Computed values

Formula	System	Theory	Remark	Al 2p3/2 core ionization energy (relative to the vacuum level of the surface with no adsorbate, calibrated using one experimental peak) [eV]
hydroxylated m-HfO2(001) slab with 7.6 bridge-bonded OH per nm² of surface	Al atom (in AlCl2; bonded to 2 Cl, and to 3 O of the surface) of reacted AlCl3 (split into AlCl2 (on Hf and O) and Cl (on Hf)), surface coverage 0.95 nm⁻²	HSE06 ΔSCF on r2SCAN+rVV10 geometries	its lab check passed, but had no case like this; its calibration, in a metal, may not carry over; other products may be lower	79.65
pristine am-Al2O3 surface	surface Al atom (bonded to 5 O; 2.4 Å below the adsorbate-free surface's top heavy atom) beside intact adsorbed acetic acid, surface coverage 0.90 nm⁻²	HSE06 ΔSCF on r2SCAN+rVV10 geometries	one small patch, and a learned potential made the glass; its calibration, in a metal, may not carry over; at best metastable, as a reacted form is lower	80.14